Calculated properties

Q: What does MS-PBEl give for cubic MgInGa₄O₈ in F4̄3m, cubic?
A: The energy of formation is -1.8 eV/atom.

Task: estimate the vdW-DF2 result for trigonal SrAg₂Se₂ in P3̄m1, trigonal.
Answer: energy of formation -0.9 eV/atom

Q: What does HSE06 give for CrTiSiC3 in P3m1?
A: The energy of formation is 0.1 eV/atom.

Task: estimate the HSE06 result for monoclinic Rb₂BaCd₂O₄ in C2/m, monoclinic (remark: doubtful: it includes the strain energy of another functional's geometry).
Answer: energy of formation -1.4 eV/atom

Task: estimate the r²SCAN result for HfPb2GeO8 in Pmmm.
Answer: energy of formation -1.8 eV/atom

Q: What does LDA give for tetragonal Li₂MgPbSe₄ in I4̄, tetragonal?
A: The energy of formation is -0.8 eV/atom.

Task: estimate the r²SCAN result for orthorhombic Cd₂Mg₂STe₃ in Pmm2, orthorhombic.
Answer: energy of formation -0.9 eV/atom

Q: What does HSE06 give for rhombohedral Zr₃C in R3̄c, rhombohedral (remark: doubtful: it includes the strain energy of another functional's geometry)?
A: The energy of formation is -0.5 eV/atom.

Task: estimate the WC result for monoclinic SnSi₃Ge₆ in Cm, monoclinic (remark: doubtful: it includes the strain energy of another functional's geometry).
Answer: energy of formation 0.0 eV/atom

Q: What does PBEsol give for hexagonal Zr₃Ti₃Ga₂P in P6̄2m, hexagonal?
A: The energy of formation is -0.8 eV/atom.

Task: estimate the PET-OMAD-S (machine-learned potential) result for tetragonal Ir₃Si in I4/mcm, tetragonal.
Answer: energy of formation -0.4 eV/atom
In experiments on it, the formation enthalpy is -36.7 kcal/mol, or -0.398 eV/atom (298 K).

Task: estimate the r²SCAN result for ZrTi3S8 in R-3m.
Answer: energy of formation -1.6 eV/atom